Calculated properties

| crystal | symmetry | method | remark | formation energy [eV per atom] |
|---|---|---|---|---|
| perovskite CdSnO$_3$ | - | MACE-MPA-0 (machine-learned potential) | - | -1.56 |
| Ba3In2Sb4 | C2/m | MACE-MPA-0 (machine-learned potential) | - | -0.74 |
| CaScMg$_4$Cu$_4$ | #2 | r2SCAN | - | -0.05 |
| BaAg2O2 | I41/amd | WC | doubtful: it includes the strain energy of another functional's geometry | -1.14 |